Simulation summary

[DFT-r2SCAN] Sc₂GaGe (P2₁/m, no. 11): Ga–Ge nearest-neighbor distance = 2.55 angstrom, Sc–Ga nearest-neighbor distance = 2.80 angstrom, Sc–Ge nearest-neighbor distance = 2.81 angstrom
[DFT-r2SCAN] RaGa2As2O7 (R32): Ga–O nearest-neighbor distance = 1.76 angstrom, As–O nearest-neighbor distance = 1.78 angstrom, Ra–O nearest-neighbor distance = 2.88 angstrom